Computed values

Formula; Theory; Remark; Bond dissociation enthalpy at 298 K [kJ/mol]
gas-phase reaction GaEt3(PH3) → GaEt3 + PH3; ωB97M(2)//PBE0-D3(BJ); this method missed its lab check; 33.9